Computed values

Formula	Case	Theory	Remark	Result
β-silicon nitride	Fe replacing Si, charge -1, 5 unpaired electrons	PBEsol	its small supercell probably lowers the symmetry	Fe-N bond length (2 nearest N atoms) 1.88 Å; spring constant along the Fe–N axis for each of the 2 nearest N atoms 12.7 eV/Å²; 3rd to 4th shortest Fe–N interatomic distance 1.89 Å; radial force constant per pair for the 3rd to 4th shortest Fe–N distances 11.8 eV/Å²
unmodified ruthenium (0001)	ordered monolayer of the thiol C11H25NS (R-SH → RS* + ½ H2, R = 11-aminoundecyl), 4.54 molecules per nm², 2 per cell	rev-vdW-DF2	this kind of calculation missed its lab check; such tilts were far too large	mean θ_tilt (tail axis to surface normal) 38.5 deg
ligand-exchange equilibrium [Ga(H₂O)₆]³⁺ + C₃H₅O₃⁻ ⇄ [Ga(C₃H₅O₃)(H₂O)₄]²⁺ + 2 H₂O in aqueous medium	ligand, in any protonation state: L-lactate	ωB97M-V/SMD//B3LYP-D4 with 12 explicit outer waters	this method missed its lab check; the method's mean absolute error on like measurements is 1.8 log units	log stability constant (log₁₀ K) at 25 °C 6.7; ΔG° of reaction at 25 °C -38.4 kJ/mol
3C-silicon carbide	Ar interstitial	G0W0 from r²SCAN + r²SCAN relaxation energies	the carriers may be the host's own; a lower state may be missing; not converged with the cell's size; not checked against measurements	(2+/+) level relative to the valence band maximum 1.53 eV; (+/0) level relative to the valence band maximum 2.23 eV
[Zn(NH₂OH)₂(H₂O)₄]2+ cation in aqueous media	octahedral, singlet, ligand bound by 1 O on N and 1 amine N, protonated at O on N and amine N; ligand, in any protonation state: hydroxylamine	ωB97M-V/SMD//B3LYP-D4 with no outer waters	a structure keeps a stray imaginary mode	HOMO energy -10.460 eV; lowest unoccupied molecular orbital (LUMO) energy (state may be diffuse) 0.391 eV; Gibbs energy of solvation in a continuum solvent -896.1 kJ/mol; electric dipole moment μ (centre-of-mass origin) 9.60 D
rearranged F-containing amorphous Al₂O₃ after replacement of 0.9 O/nm² with 2 F each	1.11 nm² cell	r²SCAN+rVV10	one patch of a glass that a learned potential made	mean Bader atomic charge qB of added F bonded to 2 neighboring Al, one or more of them over 0.6 Å higher than the F -0.91 e; mean length of the bonds from added F to its Al neighbours (2 bonded, one or more over 0.6 Å higher than the F) 1.804 Å
HfCl₄ adsorbed on hydroxylated anatase TiO₂(001) with 4.7 × 10¹⁴ terminal OH per cm²	coverage 0.78 per nm², intact	ωB97M-V//r²SCAN+rVV10	not checked against measurements; the real surface's reconstruction is left out	binding energy to the surface (negative if bound) -1.68 eV
the reaction CH3I* → CH3* + I* on Al/Sc-terminated Al3Sc(111)	-	optB88-vdW//rev-vdW-DF2	the same calculation in rev-vdW-DF2 missed its lab check	transition-state energy relative to the adsorbed reactant 0.64 eV; transition-state energy referenced to the vapor-phase reactant -0.17 eV